diamond cubic Si (Fd-3m), Au on Si's site next to B on Si's site, charge +1, spin 1/2, about C3v symmetry, nucleus: Si with 3 Si at 2.35 to 2.37 Å and 1 Au at 2.51 Å, 4.09 Å from the atom with the most spin, mean of 3 alike | r2SCAN on HSE06 geometries (remark: sensitive to the k-mesh) | Voronoi atomic spin population ρ: 0.043 electrons